## reaction Al(C2H5)2(acac)* → Al(C2H5)(acac)* + C2H5* on Al-terminated Ni2Al3(10-11), acac: acetylacetonate
harmonic transition-state theory on rev-vdW-DF2 results
remark: this method missed its lab check on barriers
log10(k_f/s⁻¹) at 200 °C: 8.6
log10(k_f/s⁻¹) at 300 °C: 9.1
log10(k_f/s⁻¹) at 400 °C: 9.5
lg(k_rev/s⁻¹) at 300 °C, site-normalised, unit coverages: 5.0
log10 γ at 300 °C, γ = reaction probability per gas-surface collision: 0.0